Simulation summary

SnGe2STe2 in Pm, no. 6, neutral H interstitial defect, supercell size: 24 atoms, reference: pure elements by PET-MAD-S 1.6 (machine-learned potential) => energy of formation 0.99 eV
Ti6FeIn2 in P-62m, no. 189, neutral native Ti interstitial, 27-site supercell by GGA-PBEsol => average DOS within approximately ±0.4 eV of the Fermi level 1.156 states/eV per atom
InBiSe2 in R3m, no. 160, (11-20) surface plane, 6.3 Å slab by optB86b-vdW (remark: doubtful: it includes the strain energy of another functional's geometry) => surface energy σ 0.52 J m-2
Pb2HgSnTeSe3 in Pm, no. 6 by HSE (remark: doubtful: it includes the strain energy of another functional's geometry) => ΔHf -0.39 eV per atom